Simulation summary

We ran r²SCAN+rVV10 shifted to the HSE06 gap on CaTl$_{3}$Na$_{3}$Cl$_{8}$ (R$\bar{3}$m) and found that its optical absorption edge at 1 μm⁻¹ (direct transitions only) is 4.69 eV, its computed absorption threshold measured from the band-gap energy is 0.86 eV, its optical absorption edge at 10 μm⁻¹ (direct transitions only) is 4.84 eV, its direct absorption coefficient at 589 nm is 0.00 per μm and its theoretical maximum power conversion efficiency of a 0.5 μm thick solar cell from direct absorption is 0.0 %.